cubic Ca$_3$InO (Pm$\bar{3}$m) by r2SCAN meta-GGA => volume 23 Å³ per atom
A15 Mo$_3$Pt (Pm$\bar{3}$n), (221) face by r2SCAN meta-GGA => surface energy 2.9 J/m²
NaSr2NdTi4O12 (P-42m), (100) surface by r2SCAN+rVV10 => surface energy 1.4 J/m²
orthorhombic AsInTeZn (I2$_1$2$_1$2$_1$) by r2SCAN meta-GGA => formation energy -0.4 eV per atom
rhombohedral InSb$_2$Se$_4$ (R$\bar{3}$m) by r2SCAN+rVV10 => formation energy -0.3 eV per atom
hexagonal GaGeSr (P6$_3$/mmc), (11$\bar{2}$8) face by r2SCAN+rVV10 => surface energy 0.8 J/m²
cubic Laves phase Ir$_2$Lu by r2SCAN meta-GGA => formation energy -0.9 eV per atom
hexagonal LiN$_2$ (P6$_3$/mmc) by r2SCAN meta-GGA => field gradient Vzz at N -4.60 10²¹ V/m², asymmetry η of the gradient at N 0.00, frequency of ¹⁴N's highest NQR line 1.705 MHz
tetragonal Ir$_5$Sn$_7$ (P$\bar{4}$n2) by r2SCAN meta-GGA => density 12.34 g/cm³, energy above competing phases 144 meV/atom, cohesive energy 5.00 eV/atom, states at Fermi level 0.67 per eV per atom
SrAlGe (P-6m2), (10-12) surface by r2SCAN meta-GGA => surface energy 0.9 J/m²
monoclinic NaO$_8$Ta$_3$ (P2$_1$/c), (101) face by r2SCAN meta-GGA => surface energy 1.1 J/m²
spinel MgO$_4$Rh$_2$ by r2SCAN meta-GGA => net magnetic moment 0.0 μB per atom
orthorhombic CuOY$_3$ (Cmcm), (041) face by r2SCAN meta-GGA => work function 3.2 eV
hexagonal Cu$_3$GaZn$_4$ (P$\bar{6}$m2) by isotropic Eliashberg theory in r2SCAN => superconducting temperature by isotropic Eliashberg theory in r2SCAN 0.0 K
rhombohedral MgNi$_4$O$_8$ (R$\bar{3}$m) by r2SCAN+U => gain of a non-collinear order over the lowest collinear one 0.4 meV per magnetic atom, gain of a non-collinear order with the crystal held 0.5 meV per magnetic atom, gain of a non-coplanar order over the lowest flat or collinear one 0.0 meV per magnetic atom, gain of the lowest order found, collinear or not, over the try's own 0.4 meV per magnetic atom, angle between the nearest spins that lie on no one line 120 °, net moment per magnetic atom with spins free to turn 0.00 μB
CuCd(AsO4)(OH) (Pnma) by r2SCAN+U => shear modulus 38 GPa, Young's modulus 101 GPa
chalcopyrite As$_2$CdSn, temperature: 300 by Boltzmann equation in PET-MAD, on a structure that the potential relaxed and DFT didn't (remark: without scattering by electrons) => lattice thermal conductivity along b at 300 K by the Boltzmann equation in a learned potential 10.04 W/(m K), lattice thermal conductivity along c at 300 K by the Boltzmann equation in a learned potential 10.07 W/(m K) [measured: thermal conductivity = 4 W/(m K) (chalcopyrite, 300 K)]
rhombohedral IrNd$_6$O$_{12}$ (R$\bar{3}$) by r2SCAN meta-GGA => density 7.19 g/cm³, energy above competing phases -6 meV/atom
tetragonal Se$_4$SiZn$_2$ (I$\bar{4}$), temperature: 300 by r2SCAN+rVV10 => lattice thermal conductivity along c at 300 K by the Boltzmann equation in r2SCAN 6.32 W/(m K)
tetragonal Ba$_2$N$_2$Zn (I4/mmm) by r2SCAN meta-GGA => lattice thermal conductivity along a at 300 K by the Boltzmann equation in r2SCAN 2.62 W/(m K), lattice thermal conductivity along b at 300 K by the Boltzmann equation in r2SCAN 2.62 W/(m K), lattice thermal conductivity along c at 300 K by the Boltzmann equation in r2SCAN 3.24 W/(m K), free path beyond which half of the heat is carried at 300 K by the Boltzmann equation in r2SCAN 7.9 nm, mean lattice thermal conductivity with one isotope of each element at 300 K by the Boltzmann equation in r2SCAN 2.85 W/(m K), share of the heat-carrying phonons' scattering that is by four-phonon collisions at 300 K by the Boltzmann equation in r2SCAN 15.0 %
tetragonal CLi$_2$N$_2$ (I4/mmm) by r2SCAN meta-GGA => net magnetic moment 0.0 μB per atom
monoclinic AsGe$_2$P$_3$Zn$_2$ (C2) by AMSET without the carriers' screening of phonons (r2SCAN's bands fitted to HSE06's, with spin-orbit coupling) => mobility of holes at 600 K by AMSET 139 cm²/(V s), Seebeck coefficient with 10¹⁹ holes per cm³ at 600 K by AMSET 395 μV/K, mobility of holes at 600 K by AMSET along the second-best axis 133 cm²/(V s), rate at which polar phonons scatter holes in the pure crystal at 600 K 24.9 per ps, share of polar phonons in the pure crystal's scattering of holes at 600 K 87 %, conductivity with 10¹⁹ holes per cm³ at 600 K by AMSET 127 S/cm
cubic C$_4$Hf$_3$Zr (Pm$\bar{3}$m) by r2SCAN meta-GGA => net magnetic moment 0.0 μB per atom
tetragonal Al$_2$OY$_4$ (I4/mmm) by Boltzmann equation in r2SCAN => share of the lattice thermal conductivity that is tunnelling between modes at 300 K by the Boltzmann equation in r2SCAN 4.73 %, mean width of the phonons, as a share of their frequency, at 300 K by the Boltzmann equation in r2SCAN 7.94 %
Hg2Mo2O7 (P-1), (10-1) surface by r2SCAN meta-GGA => surface energy 0.3 J/m²
cubic Hf3N4 (I-43d) by r2SCAN meta-GGA => lattice thermal conductivity in its best direction at 300 K by the Boltzmann equation in r2SCAN 6.76 W/(m K)
SrNi2As2 (I4/mmm) by r2SCAN meta-GGA => volume 18 Å³ per atom
SrCrF4 (I4/mcm) by HSE06 hybrid DFT (remark: without scattering by spins) => lattice thermal conductivity along a at 300 K by the Boltzmann equation in HSE06 3.46 W/(m K), lattice thermal conductivity along b at 300 K by the Boltzmann equation in HSE06 3.46 W/(m K), lattice thermal conductivity along c at 300 K by the Boltzmann equation in HSE06 3.91 W/(m K), mean lattice thermal conductivity with one isotope of each element at 300 K by the Boltzmann equation in HSE06 3.61 W/(m K), lattice thermal conductivity in its best direction at 300 K by the Boltzmann equation in HSE06 3.91 W/(m K)
orthorhombic GdNiSi$_3$ (Cmmm) by r2SCAN+rVV10 => largest atomic moment 7.07 μB, magnetisation 0.00 T, size of the spin polarisation at Fermi level 0.00 %, lead of parallel spins over the best other order -9 meV per magnetic atom
tetragonal CuN$_3$ (I4$_1$/amd), (112) face by r2SCAN+rVV10 (remark: perhaps lowered by a distortion) => surface energy 0.3 J/m²
cubic GaMnV$_6$ (Pm$\bar{3}$) by r2SCAN, at 300 K with vibrations => volume at 300 K with vibrations by r2SCAN 13.30 Å³ per atom
trigonal Ca$_2$O$_3$Sr (P$\bar{3}$m1) by r2SCAN0 => theoretical least direct gap 6.40 eV, density 4.06 g/cm³, energy above competing phases 25 meV/atom